Within DD-r2SCAN, Pt replacing Zr in monoclinic ZrO2 (total magnetic moment 2 μB for q = +2 and 1 μB for q = +1) (remark: the same atoms are lower as another defect; such values missed their lab check) is found to have a FWHM at 0 K of the luminescence from electron capture by a centre of charge +2 of 0.52 eV.